SrLa2Nb2WO12 in C2/c by Boltzmann equation in r2SCAN => coherence fraction κ_C/(κ_P + κ_C) at 600 K from r2SCAN BTE calculations 46.32 %, mean ratio of phonon line width to phonon frequency at 600 K (DFT-BTE, r2SCAN) 5.56 %, Tr(κ_L)/3 (r2SCAN, T = 600 K) 1.54 W m⁻¹ K⁻¹